Crystal  System  Method  Remark  Result
interstitial H near the a-Al2O3/a-SiO2 interface  z = 0.3 Å into a-SiO2 (z = 0 at interface 2), nearest bonded atoms 1 O at q = +1 and 1 Al at q = -1  HSE06  one site in one model; its depth differs with its charge; this method missed its lab check  thermodynamic transition level ε(+1/-1) relative to the valence band maximum of amorphous Al2O3 3.85 eV; conduction band minimum of amorphous Al2O3 minus the (+1/-1) charge transition level 1.58 eV; thermodynamic transition level ε(+1/-1) relative to the valence band maximum of amorphous SiO2 4.34 eV; conduction band minimum of amorphous SiO2 minus the (+1/-1) charge transition level 3.13 eV
an O vacancy near the interface of Al2O3 on cation-terminated In0.5Ga0.5As(001)  4.5 Å into the amorphous Al2O3 from interface 2, the lower cation-terminated (001) face of In0.5Ga0.5As against Al2O3, at a site bonded to 3 Al  HSE06  one site in one model; one charge is only metastable; a lower structure may be missing; this method missed its lab check  thermodynamic transition level ε(+2/0) relative to the valence band maximum of amorphous Al2O3 4.11 eV; conduction band minimum of amorphous Al2O3 minus the (+2/0) charge transition level 1.33 eV
O vacancy in the vicinity of the a-InGaZnO4/a-Al2O3 interface  at a depth of 1.5 Å in amorphous InGaZnO4 from interface 1, with 1 Ga and 2 In nearest neighbors  HSE06  one site in one model; one charge is only metastable; the glass itself may hold the carrier; a nearby site is lower; a lower state of another sort isn't counted; the carrier is trapped on other atoms nearby; a lower structure may be missing; this method missed its lab check  thermodynamic transition level ε(+2/0) relative to the valence band maximum of amorphous Al2O3 2.26 eV; conduction band minimum of amorphous Al2O3 minus the (+2/0) charge transition level 3.18 eV
an N vacancy near the interface of Al2O3 on GaN(0001)  6.1 Å into the GaN from interface 2, the N face, (000-1), of GaN against Al2O3, at a site bonded to 4 Ga  HSE06  one site in one model; this method missed its lab check  thermodynamic transition level ε(0/-1) relative to the valence band maximum of amorphous Al2O3 4.62 eV; conduction band minimum of amorphous Al2O3 minus the (0/-1) charge transition level 0.82 eV
interstitial H near the interface of amorphous Al2O3 on amorphous In3GaZn2O8  5.8 Å into the amorphous Al2O3 from interface 1, bonded to 1 O at charge +1, bonded to 2 Al at charge -1  HSE06  one site in one model; one charge is only metastable; its depth differs with its charge; this method missed its lab check  thermodynamic transition level ε(+1/-1) relative to the valence band maximum of amorphous Al2O3 3.64 eV; conduction band minimum of amorphous Al2O3 minus the (+1/-1) charge transition level 1.80 eV
O vacancy near the interface of amorphous Al2O3 on bixbyite In2O3(001)  1.9 Å deep in the a-Al2O3 layer measured from interface 2, bonded to 3 Al  HSE06  one site in one model; one charge is only metastable; a lower structure may be missing; this method missed its lab check  thermodynamic transition level ε(+2/0) relative to the valence band maximum of amorphous Al2O3 4.07 eV; conduction band minimum of amorphous Al2O3 minus the (+2/0) charge transition level 1.37 eV